DFT results

When the etch step (*C)3SiF + HF(g) → (*C)2SiF2 + *CH (HF breaking the Si-C back bond) on 4H-SiC(0001), with one F on each top Si atom (0.98 nm² cell) is calculated with r2SCAN+rVV10 (remark: on the hexagonally stacked one of this polytype's two terraces), the d(Si–F) of the new bond in the product is 1.58 angstrom and the d(C–H) of the new bond in the product is 1.08 angstrom.
We ran HSE on an O atom (bonded to 1 C at 1.20 Å; bonded to the added C; 1.8 Å into the amorphous SiO2 from the interface) at interstitial C (charge 0; 0.8 Å into the amorphous SiO2 from the interface) in a stack of SiO2 on 4H-SiC(11-20) (remark: one small model of the interface; atoms move off their sites) and found that its ground-state intrinsic atomic orbital (IAO) charge on the oxygen atom is -0.39 e.
We ran optB88-vdW//rev-vdW-DF2 on the reaction 4/3 IrAl(s) + IrCp(CO)2(g) → 2/3 Al2O3(s) + 7/3 Ir(s) + 23/4 C(s) + 5/4 CH4(g) (remark: this method missed its lab check, putting depositions too far uphill) and found that its electronic reaction energy ΔEr is -8.40 eV, its Gibbs free energy change at 200 °C for gaseous reactants and products each at 1 bar is -7.86 eV, its Gibbs free energy change at 300 °C for gaseous reactants and products each at 1 bar is -7.74 eV and its Gibbs free energy change at 400 °C for gaseous reactants and products each at 1 bar is -7.62 eV.
We ran harmonic transition-state theory on optB88-vdW//rev-vdW-DF2 on the reaction TaNBr3* → TaNBr2* + Br* on N-terminated ε-TaN(10-11) (remark: the same calculation in rev-vdW-DF2 missed its lab check on barriers; no saddle was found on the path) and found that its log10(kf/s⁻¹) at 200 °C is 13.0, its log10(kf/s⁻¹) at 300 °C is 13.1, its log10(kf/s⁻¹) at 400 °C is 13.1 and its common logarithm of the rate constant of the back reaction in s⁻¹ per site, at 300 °C and unit coverages is 7.1.
When O_Se in free-standing monolayer GaSe is calculated with HSE (remark: such sites, shapes and spins missed their lab check), the N_↑ − N_↓ (q = 0) is 0.0 Bohr magnetons, the d_min(O–Ga) in charge state 0 is 1.96 angstrom, the Bader net charge on oxygen in charge state 0 is -1.31 e, the N_↑ − N_↓ (q = -1) is 1 Bohr magnetons, the d_min(O–Ga) in charge state -1 is 1.96 angstrom and the Bader net charge on oxygen in charge state -1 is -1.31 e.
When the aqueous oxidation of the Si-Si bond of SiH2(OH)-SiH2BH3⁻ (a cluster model of boron-doped silicon) by H2O2 (3 additional explicit water molecules, 1 M etchant, stepwise oxidation) is calculated with ωB97M-V/C-PCM//B3LYP-D4 (remark: this method missed its lab check; the change with temperature is unreliable), the log10 of the reaction rate per bond in 1/s from the Eyring equation at 80 °C with 1 M etchant is -6.9.
We ran RPBE//rev-vdW-DF2 on the dissociation of adsorbed ZnCl into adsorbed Zn and Cl on W(110) (remark: this method puts whole depositions too far uphill) and found that its reaction energy relative to isolated adsorbed species, without coadsorbate interactions is -0.43 eV.
We ran RPBE//r2SCAN+rVV10 on the reaction HCl(g) → HCl(surface, split or whole) on HCl-dosed β-Si₃N₄(0001) with 6.0 nm⁻² NH₂ and 6.0 nm⁻² NH, at HCl coverage 5.3 nm⁻² (1.50 nm² surface cell) (remark: not checked against measurements) and found that its average ΔE of reaction over the coverage range from zero to the present coverage is -0.69 eV and its mean energy of reaction for raising the coverage from 4.0 per nm² to this value is -0.94 eV.
We ran PBEsol on HSE06 geometries on Cu on Zn's site in wurtzite ZnO [P63mc] (charge +1, spin 1, about C1 symmetry, nucleus: Zn with 4 O at 1.95 to 2.05 Å, 3.22 Å from the atom with the most spin) (remark: the isotropic part lacks core polarization) and found that its a_iso(⁶⁷Zn) is -2.95 MHz and its axial hyperfine parameter b(⁶⁷Zn) (where A∥ = a + 2b) is 0.64 MHz.
We ran r2SCAN on r2SCAN+rVV10 geometries on an F atom (bonded to W; one of 6 alike) of gaseous tungsten hexafluoride (WF6) (molecule in isolation) and found that its ground-state Bader charge of F is -0.57 e and its F Bader charge (core-hole state, incl. hole charge) is 0.07 e.
When the reaction Te(SH)(g) + e⁻ → Te⁺(g) + SH⁻(g) + e⁻ is calculated with CCSD(T)//ωB97X-D3(BJ) (remark: not checked against measurements), the thermodynamic threshold (T = 0 K) is 8.79 eV.
When orthorhombic TiSi₂ [Fddd, No. 70] (C54 phase, lattice parameters b < a < c, loaded normal to the (001) planes, cell laterally clamped) is calculated with RPBE, the tensile Cauchy stress σ at a strain of 1.2% is 4.48 GPa, the tensile Cauchy stress σ at a strain of 3% is 10.2 GPa, the tensile Cauchy stress σ at a strain of 6% is 17.3 GPa and the tensile Cauchy stress σ at a strain of 9% is 22.3 GPa.
When an unsupported 1.21-nm-thick nanosheet with (110) faces, made of cubic NiAl [Pm3̄m, No. 221] (6 layers of atoms, upper face decorated with ordered nitrogen adatoms (8.6 nm⁻²), J ∥ [11̄0], T = 300 K) is calculated with PBEsol on rescaled r2SCAN geometries (remark: not checked against measurements), the ballistic conductance per width G/W at -0.2 eV relative to the Fermi level is 8.44 G₀/nm, the ballistic conductance per width G/W at -0.1 eV relative to the Fermi level is 8.10 G₀/nm, the ballistic conductance per width G/W at +0.1 eV relative to the Fermi level is 8.21 G₀/nm and the ballistic conductance per width G/W at +0.2 eV relative to the Fermi level is 7.22 G₀/nm.
When SiH₂I₂/α-cristobalite SiO₂(101) with 4.9 Si–CH₃ nm⁻² (molecularly adsorbed at 0.61 per nm²) is calculated with rev-vdW-DF2//r2SCAN+rVV10 (remark: not checked against measurements), the adsorption energy, negative when adsorption is favourable is -0.35 eV.
When the reaction GeH4(g) + Cl* → H* + GeH3Cl(g) (exchange with a surface group; the two bonds swap partners) at a surface Si atom on (2×1) phase of Cl-covered Si(001) (2.36 nm² surface cell) is calculated with r2SCAN+rVV10 (remark: not checked against measurements), the activation energy with respect to the adsorbed reactant is 1.62 eV, the energy of the transition state above the separated reactants is 1.51 eV, the activation energy of the reverse reaction starting from the adsorbed products is 1.25 eV and the overall reaction barrier, maximum energy rise from any state to a subsequent state, including product desorption is 1.62 eV.
When SiCl₄ adsorbed at the bare (1̄11) face of monoclinic HfO₂ (molecularly adsorbed at 0.76 per nm²) is calculated with r2SCAN+rVV10 (remark: at best metastable, as a reacted form is lower in r2SCAN+rVV10), the distortion energy of the surface on adsorption is 1.03 eV, the ΔE_def of the adsorbate is 2.34 eV, the interaction energy (E_int) of the distorted fragments, adsorbate and surface is -5.17 eV, the non-local dispersion part of the adsorption energy is -0.53 eV, the change in vibrational zero-point energy (ZPE) due to adsorption is 0.02 eV and the maximum adsorbate vibrational wavenumber (harmonic approximation) is 826 cm⁻¹.